Simulation summary

DFT (PBE) predicts that zirconium mononitride (P6₃/mmc, hexagonal) has a lattice constant a of 3.192 Å, a lattice constant c of 5.495 Å, a density of 7.207 g/cm³, a mean distance to the nearest neighbour of 2.299 Å and a mean distance from Zr to its 6 nearest neighbours of 2.299 Å. In experiments on ZrN (phase not stated), the density is 7.09 g/cm³ (cubic).
PBE+D3(BJ) gives a sheet of CdSc₂Se₄ (bilayer, parallel stacking, Se above subsurface Se) a lattice constant a of 4.148 Å, a mean distance to the nearest neighbour of 2.554 Å, a height between the outermost atoms of 22.97 Å and a spacing of the two layers' centres of 13.06 Å.